Q: What does RPBE on rescaled r2SCAN geometries give for a freestanding 1.12-nm-thick (101)-oriented thin film of CuAl$_{2}$ [No. 140] (18-atomic-layer slab, both surfaces Al-terminated, unrelaxed spacing of 0.34 Å to the subsurface Cu layer, ordered O adlayer (4.3 atoms/nm²) on the top surface, T = 300 K, transport along [1$\bar{1}$$\bar{1}$]) (remark: not checked against measurements; for the clean film: partly reconstructed from the ideal cut)?
A: The fraction of the adsorbate-free film's ballistic conductance along the same lattice direction is 0.835.

Q: What does RPBE on rescaled r2SCAN geometries give for a free-standing 0.57 nm thick (001) film of TaP [I41md] (4 atomic layers, unlike faces with the top one Ta-terminated, with 9 F atoms/nm² adsorbed in an ordered layer on the top face, 300 K, current along the less conductive in-plane <100> axis) (remark: not checked against measurements; for the clean film: functionals differ widely on its moments)?
A: The fraction of the adsorbate-free film's ballistic conductance along the same lattice direction is 0.495.